Calculated properties

| Compound | Theory | Remark | Hopping diffusion barrier in the easiest direction [eV] |
|---|---|---|---|
| single W atom adsorbed on a pseudomorphic Nb single layer on W(110) | RPBE | not checked against measurements; functionals disagree on its spin; the added element's arrangement is assumed | 0.433 |
| a single Al adatom on Al(111) | r2SCAN+rVV10 | this method missed its lab check on barriers | 0.049 |